When a surface N atom (bonded to H and Si, and to Si of the adsorbate; donating an H bond to N; level with the adsorbate-free surface's top heavy atom) beside the adsorbed product of the step N-Si(SiCl3)Cl2* + NH3 → N-Si(SiCl3)Cl(NH2)* + HCl (earlier: Si2Cl6 binds at N-H and loses Cl as HCl; SiCl3 = trichlorosilyl) on NH2/NH-terminated β-Si3N4(0001) with 6.0 NH2 nm⁻² and 6.0 NH nm⁻² (coverage 0.67 per nm²) is calculated with HSE06 ΔSCF on r2SCAN+rVV10 geometries (remark: its lab check passed, but had no case like this; the product may have lower forms), the N 1s core ionization energy (relative to the vacuum level of the surface with no adsorbate, calibrated using one experimental peak) is 401.59 eV and the ΔBE(N 1s) vs. the substrate peak is 1.15 eV.
When an N atom (in C12H29HfN3; bonded to 2 C and Hf; N-C 1.38 to 1.46 Å, N-Hf 2.10 Å) of the adsorbed product of the step O-Hf(NEt2)3* + H → O-Hf(NEt2)2(NEtCHMe)* + H2 (earlier: Hf(NEt2)4 binds at O-H and loses NEt2 as HNEt2) on silanol-terminated SiO2 (α-cristobalite, (101) face) with 4.9 single ≡Si–OH sites per nm² (coverage 0.61 per nm²) is calculated with HSE06 ΔSCF on r2SCAN+rVV10 geometries (remark: its lab check passed, but had no case like this; the product may have lower forms), the N 1s core ionization energy (relative to the vacuum level of the surface with no adsorbate, calibrated using one experimental peak) is 403.35 eV.